First-principles data

## tetragonal V₅WRu₄(101) surface (No. 123), 11.7-Å-thick slab
HSE06 hybrid DFT results
E_vac − E_F: 4.0 eV

## tetragonal CaBi(110) surface (No. 123), 7.9-Å-thick slab
HSE06 hybrid DFT results
E_vac − E_F: 3.2 eV